Simulation summary

With GGA-PBEsol, we obtain for Mg diffusion along the coincidence interface of Cu(111) with C-terminated 3C-SiC(-1-1-1) (matched at 13:9 surface cells, rotated by 13.9°, SiC strained by -1.4% and -1.4%) (remark: the same calculation in r2SCAN missed its lab check; an idealized interface) a relative energy of substitutional Mg, referenced to the most stable Mg state there of 0.00 eV and a substitutional magnesium–copper vacancy pair energy relative to the most stable magnesium state there of 0.45 eV. Calculations on Mg diffusion along the coincident-site Cu(111)/TaN(0001) heterointerface (Ta-terminated, WC-type TaN) (matched at 4:3 surface cells, rotated by 30°, TaN strained by -0.6% and -0.6%) with RPBE (remark: the same calculation in r2SCAN missed its lab check; an idealized interface) yield a relative energy of substitutional Mg, referenced to the most stable Mg state there of 0.00 eV and a substitutional magnesium–copper vacancy pair energy relative to the most stable magnesium state there of 0.23 eV.